Simulation summary

compound & case & functional & computed energy band gap [eV] \\
\hline
silica (SiO2) & (001)-oriented film, roughly 9 Å in thickness, outermost O sites occupied by S & HSEsol & 4.07 \\